monoclinic Na₃BiSe₄ in C2/m, with the lattice vectors of Ag₃BiSe₄ | hybrid DFT (HSE06) | density of electronic states g(E) within roughly 0.2 eV on either side of the Fermi level 0.330 states/eV per atom
orthorhombic Mo₄Cu₃ in Fmmm, +1.2% uniaxial deformation along [001] | HISS | density of electronic states g(E) within roughly 0.2 eV on either side of the Fermi level 0.552 states/eV per atom